DFT results

| Compound | Symmetry | Theory | Remark | Formation energy from the elements [eV per atom] | measured |
|---|---|---|---|---|---|
| CsPbInCl6 | P312 | AM05 | - | -1.33 | - |
| Cd2MgGe3As6 | C2 | MS1 | doubtful: it includes the strain energy of another functional's geometry | -0.11 | - |
| Zr4V4SiGe3 | I4mm | TM | doubtful: it includes the strain energy of another functional's geometry | -0.83 | - |
| PtTi2 | I4/mmm | rev-vdW-DF2 | - | -0.74 | - |
| AuCs2Cl | Cmcm | AM05 | doubtful: it includes the strain energy of another functional's geometry | -1.05 | - |
| SnPb5S4Se2 | P-3m1 | DFT-r2SCAN | - | -0.64 | - |
| Sn2Si3 | Imm2 | optB88-vdW | - | 0.18 | - |
| TaNi2 | I4/mmm | SOGGA | - | -0.34 | - |
| TaRhAuMn | I-4m2 | MACE-MPA-0 (machine-learned potential) | - | -0.20 | - |
| Ga6InAs7 | I-4m2 | DFT (LDA) | doubtful: it includes the strain energy of another functional's geometry | -0.29 | - |
| Sn2In5MgNi4 | P-42m | DFT-PBEsol | - | -0.18 | - |
| Ba3GeO5 | P-43m | DFT-HSE06 | doubtful: it includes the strain energy of another functional's geometry | -2.56 | - |
| EuCuGe3 | I4mm | DFT-r2SCAN | - | -0.38 | - |
| In2Cu2Zn2TiZr | P-4m2 | DFT (LDA) | - | -0.11 | - |
| Cu2BaGeSe4 | I222 | DFT-r2SCAN | - | -0.81 | - |
| Al9WNbHf | Fmm2 | rev-vdW-DF2 | - | -0.32 | - |
| Sn5Se4Te | Immm | DFT (LDA) | doubtful: it includes the strain energy of another functional's geometry | -0.41 | - |
| antiperovskite AlLa3C | - | DFT-HSE06 | - | -0.27 | - |
| Y3SnC | Pm-3m | AM05 | - | -0.71 | - |
| Ti6InBi | P-6m2 | SCAN | doubtful: it includes the strain energy of another functional's geometry | -0.22 | - |
| LiSr2NS | P4/mmm | DFT-r2SCAN | - | -1.31 | - |
| NiZr2Si | P2_1/m | BLYP | doubtful: it includes the strain energy of another functional's geometry | -0.61 | - |
| AgKH3 | I4/mmm | DFT-PBEsol | - | -0.05 | - |
| Mg3BaSe4 | P6_3/mmc | DFT-HSE06 | - | -1.53 | - |
| Na3InCl6 | R-3 | PET-OMAD-S (machine-learned potential) | - | -1.56 | - |
| Sn3AuBa | I4mm | PET-OMat-S (machine-learned potential) | - | -0.53 | - |
| CuGaSe2 | R-3m | DFT-PBEsol | - | -0.19 | CuGaSe2 (I-42d): formation enthalpy -316.6 kJ/mol |
| Sn4Mg2Se5Te | P3m1 | DFT-PBEsol | - | -0.63 | - |
| SbAsO4 | I4_1/a | rev-vdW-DF2 | - | -1.35 | - |
| NiTa | P4/nmm | RPA@r2SCAN | - | -0.22 | - |
| LiLaNBr | R3m | PBEsol+D3(BJ) | doubtful: it includes the strain energy of another functional's geometry | -1.53 | - |
| Ga3AsN2 | Cmc21 | PET-OMAD-S (machine-learned potential) | - | -0.35 | - |